Calculated properties

At the MACE-MPA-0 (machine-learned potential) level, Sc₂ZnAl₃ in Pmm2, No. 25 shows a lowest zone-center optical phonon frequency (negative if imaginary) of 94.30 1/cm.